{"compound": "Zr interstitial in a-Ta50N32O18", "system": "relaxed from the largest voids, mean over sites", "method": "PBEsol on r²SCAN geometries", "remark": "not checked against measurements; a learned potential made the glass; an estimate, as the glass settled further at some sites", "solution energy referenced to bulk Zr [eV]": -1.61}
{"compound": "cuprite Cu2O", "system": "interstitial Ni diffusion, path: the lowest for long-range travel, charge +1", "method": "PBEsol", "remark": "not checked against measurements", "migration energy barrier [eV]": 0.73}
{"compound": "NO on hydroxylated wurtzite ZnO(0001) (5.6 bridging OH/nm²)", "system": "coverage 0.92 per nm², intact", "method": "r²SCAN+rVV10", "remark": "not checked against measurements; a self-trapped state could be lower; the gap nearly closes, so it's sensitive to the cell and method; the slab has an unscreened polarization field; a bond of the surface opens", "adsorption energy E_ads (negative = exothermic) [eV]": -0.42}
{"compound": "regular C-C bond with an added S atom near the SiO2/polar-face 4H-SiC interface (model 4)", "system": "1.1 Å into the 4H-SiC from interface 1, the Si face, (0001), of 4H-SiC against SiO2", "method": "HSE06", "remark": "one site in one model; a metastable level; the defect moves or rebonds away from this site; this method missed its lab check", "thermodynamic transition level ε(+2/+1) relative to the 4H-SiC valence band maximum [eV]": 0.23, "thermodynamic transition level ε(+1/0) relative to the 4H-SiC valence band maximum [eV]": 0.13}
{"compound": "the reaction Ru(Me-amd)2(CO)2* → Ru(CH3NC(CH3)NCH2)(Me-amd)(CO)2* + H* on Ru(10-15) precovered with 5.9 NH per nm²", "system": "1.69 nm² cell, Me-amd: N,N'-dimethylacetamidinate", "method": "r²SCAN+rVV10//rev-vdW-DF2", "remark": "the same calculation in rev-vdW-DF2 missed its lab check on clean surfaces' barriers; the layer rearranges into a higher form than its reference, and a lower one may exist; the search may have missed a lower arrangement of the layer", "reaction barrier measured from the adsorbed reactant [eV]": 0.80, "apparent activation barrier, referenced to the gas-phase reactant [eV]": -2.80, "ΔΔE_TS (covered − clean, each vs. gas phase) [eV]": 2.82}
{"compound": "amorphous Ga-Zn oxide (Ga:Zn = 1:1)", "system": "O atom (bonded to 2 Ga and 1 Zn; 2.85 Å from the defect) at an O vacancy (charge +2; the missing O was bonded to 2 Ga and 1 Zn; nearest metals Ga at 1.7 Å, Ga at 2.0 Å, Zn at 2.3 Å, Ga at 2.6 Å and Ga at 2.7 Å)", "method": "r2SCAN", "remark": "not checked against measurements; a learned potential made the glass; without the cell's charged background, about 0.2 eV higher per unit of positive charge; with the core hole its sign may differ", "initial-state oxygen 1s core-electron binding energy minus its mean value in the film without defects [eV]": 0.73, "initial-state O 1s core-level binding energy shift relative to the same atom in the defect-free structure [eV]": 0.31}
{"compound": "reaction Ru(Me-amd)2(CO)2* → Ru(Me-amd)(CO)2* + Me-amd* on Al-terminated RuAl(100) precovered with 13.6 H per nm²", "system": "1.61 nm² cell, Me-amd: N,N'-dimethylacetamidinate", "method": "r²SCAN+rVV10//rev-vdW-DF2", "remark": "the same calculation in rev-vdW-DF2 missed its lab check on clean surfaces' barriers; the barrier may be far too high, as the path may not begin at the reactant's lowest pose; the clean surface was searched harder than the layer; DFT didn't follow the whole path; the clean surface's value is doubtful; it binds differently on the clean surface", "ΔΔE_TS (covered − clean, each vs. gas phase) [eV]": -1.31}
{"compound": "NbF5 + CH3C(O)OH → Nb(CH3C(O)O)F4 + HF (protonolysis, gas phase)", "method": "ωB97X-D3(BJ)", "entropy of reaction at 298 K and 1 bar [J/(mol K)]": -25.0, "ΔZPE_rxn [kJ/mol]": -7.9}
{"compound": "hydroxylated α-cristobalite SiO2(101) (single silanols, 4.9 OH/nm²)", "system": "reaction O-B(OMe)2* + H2O → O-B(OH)(OMe)* + MeOH (co-reactant's ligand exchange; following O-H* + B(OMe)3 → O-B(OMe)2* + MeOH; the grafted B is bonded to one O of the surface), 1.63 nm² cell", "method": "transition-state theory on HSE06-D3(BJ)//r²SCAN+rVV10", "remark": "r2SCAN+rVV10 missed its lab check on barriers; a higher saddle may lie on the way; the products lie above the transition state", "log10 of the rate constant (s⁻¹) for reaction from the adsorbed state at 300 °C": 4.8, "log10 of the rate constant (s⁻¹) for reaction from the adsorbed state at 400 °C": 5.7}
{"compound": "the aqueous cleavage of the Si-Si bond of SiF3-Si(SiH3)2GeH3 (a cluster model of SiGe) by OH⁻", "system": "3 further explicit waters, etchant at 1 mol/L, associative path", "method": "LC-ωPBE-D3(BJ)/SMD//B3LYP-D4", "remark": "this method missed its lab check; the change with temperature is unreliable", "log10(k_Eyring/s⁻¹) per bond at 80 °C with 1 mol/L etchant": 2.4}
{"compound": "Ge", "system": "substitutional Co dopant, neutral, 1 unpaired electron", "method": "HSE06", "remark": "from a small supercell, whose images affect the defect strongly", "dNN(Co–Ge) [Å]": 2.38, "radial force constant of the shortest Co–Ge pair [eV/Å²]": 6.9, "2nd to 4th shortest Co–Ge interatomic distance [Å]": 2.40, "Co–Ge stretching force constant for the 2nd to 4th nearest Ge atoms [eV/Å²]": 5.1}
{"compound": "amorphous In-Ga-Zn-O (In:Ga:Zn = 1:2:1)", "system": "Ga atom (bonded to 4 O at 1.82 to 1.87 Å) (the lower in coupling of 2 such), defect-free, quenched sample 7", "method": "LAK on r²SCAN geometries", "remark": "such values missed their lab check; a learned potential made the glass", "nuclear quadrupole coupling constant C_Q of ⁷¹Ga [MHz]": 9.9}